Simulation summary

With r²SCAN+rVV10, we obtain for S_{N} (site 1 of 4) in ordered Hf0.125Zr0.875N (No. 187) (3.12% S) a N(E) within ~0.4 eV of E_F of 0.262 states/eV per atom.